Calculations on scandium dihydrogen phosphate (R3c) with r2SCAN yield an O c-axis RMS displacement at 298 K of 0.144 angstrom and a r.m.s. amplitude of thermal vibration of O transverse to the c-axis at T = 298 K of 0.161 angstrom. With r2SCAN, we obtain for MgZnGeO4 (P4122) an O c-axis RMS displacement at 298 K of 0.069 angstrom and a r.m.s. amplitude of thermal vibration of O transverse to the c-axis at T = 298 K of 0.069 angstrom. With r2SCAN, we obtain for ε-Bi2O3 (Pccn) a Bi rms displacement from equilibrium along a, ⟨u_a²⟩^(1/2), at 298 K of 0.115 angstrom, an RMS atomic displacement (Bi, b axis, 298 K) of 0.101 angstrom, a Bi c-axis RMS displacement at 298 K of 0.097 angstrom, an O rms displacement from equilibrium along a, ⟨u_a²⟩^(1/2), at 298 K of 0.152 angstrom, an RMS atomic displacement (O, b axis, 298 K) of 0.102 angstrom and an O c-axis RMS displacement at 298 K of 0.103 angstrom. Calculations on CaZnOSe (P63mc) with r2SCAN yield a Ca c-axis RMS displacement at 298 K of 0.120 angstrom, a r.m.s. amplitude of thermal vibration of Ca transverse to the c-axis at T = 298 K of 0.090 angstrom, a Zn c-axis RMS displacement at 298 K of 0.095 angstrom, a r.m.s. amplitude of thermal vibration of Zn transverse to the c-axis at T = 298 K of 0.107 angstrom, an O c-axis RMS displacement at 298 K of 0.093 angstrom and a r.m.s. amplitude of thermal vibration of O transverse to the c-axis at T = 298 K of 0.098 angstrom.